Computed values

| Formula | Symmetry | Case | Method | Computed band gap [eV] |
|---|---|---|---|---|
| Ta5Mn4Ir | P4/mmm, tetragonal | -1.2% uniaxial strain along [110] | HSE06 hybrid DFT | 0.00 |
| ordered Ba0.5Sr0.5RuO3 | Imm2, orthorhombic | +1.5% uniaxial strain along [001] | r2SCAN meta-GGA | 0.00 |
| cubic perovskite SrNbO3 | Pm-3m | at 10 GPa | PBEsol+DMFT | 0.00 |
| Sc2PdSb3 | P-4m2, tetragonal | +1.5% biaxial strain in the (001) plane | HSEsol | 0.00 |
| Zr2S | P63/mmc, hexagonal | at 10 GPa | HSE12s | 0.00 |
| C4H6As10 | P21/c, monoclinic | - | DFT-LDA | 0.21 |
| CsCl-type RhIn | - | - | DFT-LDA | 0.00 |
| ScAl3N4 | R3m | - | DD-r²SCANH | 4.83 |
| Bi2Sn3As6 | R3m, rhombohedral | - | DFT (PBEsol) | 0.00 |
| Y2SbTe | Fd-3m, cubic | - | DFT (PBEsol) | 0.00 |
| pyrite-type GeN2 | - | - | DFT-LDA | 2.60 |
| Zn4SbP3Br4 | Cm, monoclinic | - | HSE06+D3(BJ) | 1.18 |